BaCu4TiO(PO4)4 (P4212) was studied in r²SCAN+U, where its E_hull equals 0.0 meV per atom and its D_calc equals 4.21 g/cm³.

Within r²SCAN, rhombohedral Cs2LiCu3F12 (R-3m) is found to have a mean Bader atomic volume of cesium of 35.5 Å3, a mean Bader atomic volume of lithium of 3.0 Å3, a mean Bader atomic volume of copper of 7.0 Å3 and a mean Bader atomic volume of fluorine of 13.7 Å3.

ScMgB4 (P6/mmm) was studied in r²SCAN, where its elastic tensor component C11 equals 493 GPa, its elastic tensor component C12 equals 42.5 GPa, its elastic tensor component C13 equals 35.0 GPa, its elastic tensor component C33 equals 346 GPa and its elastic tensor component C44 equals 84.9 GPa.

Within r²SCAN, ScRhCu4 (F-43m) is found to have a L* value of 81, a redness (a*) of -7, a b* value of 0.00 and a chroma C* of 7.

monoclinic CaMn5I12 (C2/m) was studied in r²SCAN+U+rVV10, where its atomic volume equals 35.0 Å^3/atom.

Within r²SCAN, AgRuF7 (P21/c) is found to have an electron effective mass m* of 2.60 m0.

Within r²SCAN, orthorhombic KLiWO4·H2O (Pbca) is found to have an E_hull of 0.0 meV per atom, a cohesive energy of 4.93 eV/atom, a D_calc of 3.95 g/cm³ and a formation energy with SOC of -1.999 eV/atom.

Within r²SCAN, hexagonal MoGaAl4 (P6322) is found to have an E_f of -0.22 eV/atom.